Simulation summary

Formula	System	Theory	Remark	Vertical ionization energy [eV]	Vertical electron affinity [eV]	Adiabatic electron affinity [eV]	Anion vertical detachment energy [eV]
gaseous MoCl5(NHMe2)	name: pentachloro(dimethylamine)molybdenum	r2SCAN-D4//ωB97X-D3(BJ)	not checked against measurements	8.21	3.15	3.59	3.63